Simulation summary

| Compound | Space group | Case | Method | Remark | Seebeck coefficient α for a doping density of 1e+18/cm³ at 300 K [μV/K] | Seebeck coefficient α for a doping density of 1e+19/cm³ at 300 K [μV/K] | Seebeck coefficient α for a doping density of 1e+20/cm³ at 300 K [μV/K] | Seebeck coefficient α for a doping density of 1e+21/cm³ at 300 K [μV/K] |
|---|---|---|---|---|---|---|---|---|
| monoclinic Ti2Y2O7 | C2/m, monoclinic | conduction-band electrons | HSE06 + spin-orbit coupling | The electrons are so heavy that they may hop rather than move in bands, which the calculation assumes | -810 | -611 | -413 | -216 |
| orthorhombic SnGa2O4 | Ama2, orthorhombic | holes | HSE06 + spin-orbit coupling | - | 725 | 526 | 328 | 134 |
| tetragonal Co5Ta4As5 | I-4, tetragonal | conduction-band electrons | HSE06 + spin-orbit coupling | - | -682 | -484 | -287 | -103 |
| triclinic C12H12CdCl2N2O2 | P-1, triclinic | conduction-band electrons | HSE06 + spin-orbit coupling | - | -605 | -407 | -217 | -55 |